Computed values

[HSE06] monoclinic Fe₂YLaCSi₂ in Cm, -1.2% axial strain in the [010] direction: calculated VBM–CBM gap = 0.0 eV
[r2SCAN] trigonal Re₃Si₂Te₆ in P-31c: density ρ = 9.019 g/cc, nearest-neighbor distance averaged over all atoms = 2.636 Å, lattice constant a = 7.413 Å, c-axis lattice parameter = 10.68 Å, average nearest-neighbor distance at the 6-coordinate Re site = 2.722 Å
[MACE-MPA-0 (machine-learned potential)] HfSn3S4Te4 in C2: K0 = 26 GPa
[MACE-MPA-0 (machine-learned potential)] Tl2CuCl2Br2 in I4/mmm (remark: without LO-TO splitting): highest-frequency Γ mode without LO–TO splitting = 190 cm^-1
[HSE06] trigonal TlSrO₆Br in P312: lattice constant a = 5.392 Å, c-axis lattice parameter = 5.193 Å
[r2SCAN] InTaO4 in Cmcm, -2.4% biaxial strain in the (001) plane, other dimensions held: electron effective mass = 0.56 m₀
[r2SCAN] BaCaGeS4 in P21/m: E_form = -1.7 eV atom⁻¹
[PBEsol] monoclinic Rb₂Te₅ in C2/m: mean atomic volume = 38 A^3/atom
[MACE-MPA-0 (machine-learned potential)] tetragonal Ag₂NiPd₉ in P4/mmm, biaxially strained by -2% in the (001) plane: mean atomic volume = 15 A^3/atom
[PET-MAD-S 1.6 (machine-learned potential)] orthorhombic V₂TaSi₆ in C222, under biaxial strain of +3% in the (001) plane, other dimensions fixed: strain energy = 27.70 meV per atom, average in-plane stress (tensile positive) = 10.38 GPa
[PBEsol] orthorhombic Co₂Ag₅S₄Br in Imm2: E_form = -0.1 eV atom⁻¹
[HSEsol] hexagonal In₄SiC₄ in P6₃mc: calculated smallest direct gap = 0.474 eV
[MACE-MPA-0 (machine-learned potential)] tetragonal Co₅MoSi₄ in P4/mmm: E_form = -0.4 eV atom⁻¹
[r2SCAN] orthorhombic ordered Si₀.₅Ge₀.₂₅Sn₀.₂₅ in Pmm2, biaxially strained by +4.5% in the (001) plane: calculated VBM–CBM gap = 0.2 eV
[SevenNet-l3i5 (machine-learned potential)] Ni3Pd6Sn2Bi in P3m1 (remark: without LO-TO splitting): highest-frequency Γ mode without LO–TO splitting = 216 cm^-1
[r2SCAN] MgSc4Ir2 in R-3m: K0 = 107 GPa
[r2SCAN] monoclinic ordered Hf₀.₅Zr₀.₅Ag₄ in C2/m: D(E) averaged from about 0.2 eV below to about 0.2 eV above EF = 0.421 states/eV per atom
[PBEsol] hexagonal Cu₃V in P6₃/mmc (remark: not the ground state): vt (polycrystal) = 2.708 km s⁻¹, Debye temperature from elastic wave velocities = 395.1 K
[PBEsol] orthorhombic ordered Hg₀.₇₅Zn₀.₂₅S₀.₅Se₀.₅ in Cmm2, -1% axial strain in the [100] direction: mean atomic volume = 25 A^3/atom
[PBEsol] Cs2CeI6 in P-3m1 (remark: without LO-TO splitting): highest-frequency Γ mode without LO–TO splitting = 166 cm^-1
[PBEsol] hexagonal Sn₂AgNiU₂ in P-6m2: net magnetization = 0.9 Bohr magnetons per atom
[LDA] 1T-PdSe₂ in P-3m1, +1% axial strain in the [1-100] direction: reflectivity R(λ = 589 nm) = 69.78 %, refractive index at 589 nm = 2.657, optical extinction coefficient at a wavelength of 589 nm = 4.668, refractive index at 193 nm = 1.770, optical extinction coefficient at a wavelength of 193 nm = 1.097
[r2SCAN] tetragonal Li₂TlCsBr₄ in I-42m: harmonic average of the effective mass of holes over crystal directions = 1.587 m₀
[r2SCAN] Ru2GeSi in P21, -1.2% biaxial strain in the (010) plane: mean atomic volume = 14 A^3/atom
[EAM (force field)] TaTiPtAl3 in P-3m1, P-3m1 order with 62% unlike pairs (remark: doubtful: it relaxed to a cell whose proportions differ from the given one's by over 8%): mean atomic volume = 17 A^3/atom
[HSE06] TiPtAl in P63/mmc (remark: doubtful: it includes the strain energy of another functional's geometry): E_form = -1.0 eV atom⁻¹
[r2SCAN+rVV10] H4CoO2F2 in C2/m: density ρ = 3.081 g/cc, nearest-neighbor distance averaged over all atoms = 1.243 Å, lattice constant a = 6.346 Å, unit cell dimension b = 7.491 Å, c-axis lattice parameter = 3.068 Å, conventional-cell β = 100.6 deg
[r2SCAN] rhombohedral Fe₂Te₃ in R-3 (remark: doubtful): E_form = 0.0 eV atom⁻¹
[PBEsol] rhombohedral Hf₂Cr₂C₃ in R3m: mean atomic volume = 11 A^3/atom
[r2SCAN] orthorhombic WV in Cmmm: E_form = -0.1 eV atom⁻¹
[PBEsol] rosiaite-type PbSb₂O₆, +1.5% axial strain in the [1-100] direction: electron effective mass = 0.41 m₀
[r2SCAN] Al4BN4P in R3m: E_form = -0.9 eV atom⁻¹